{"compound": "SrAg2SnSe4", "space_group": "I222", "method": "r2SCAN+rVV10", "magnetic moment per atom [Bohr magnetons per atom]": 0.00}
{"compound": "AlSb", "space_group": "F-43m", "method": "r2SCAN+rVV10", "magnetic moment per atom [Bohr magnetons per atom]": 0.00}
{"compound": "Cu7Ga3La2", "space_group": "P2/m", "method": "r2SCAN", "magnetic moment per atom [Bohr magnetons per atom]": 0.00}
{"compound": "rock-salt NZr", "space_group": "Fm-3m", "method": "r2SCAN", "magnetic moment per atom [Bohr magnetons per atom]": 0.00}